DFT results

r2SCAN on r2SCAN+rVV10 geometries predicts that a cubic GaN (110) slab model (rock salt, Fm-3m, 12 cation layers, no substrate) (zero adsorbate coverage) (remark: not checked against measurements) has an energy of the crystal that it was cut from relative to the bulk wurtzite (P63mc) phase of 929.5 meV per cation.

LDA on r2SCAN+rVV10 geometries gives a free-standing (100) film of 2 cation layers cut from body-centred tetragonal (P42/mnm) AlN (clean slab, indexed to a 5.3 × 5.3 × 3.1 Å bulk cell) (remark: not checked against measurements) an energy of the crystal that it was cut from relative to the bulk wurtzite (P63mc) phase of 81.2 meV per cation.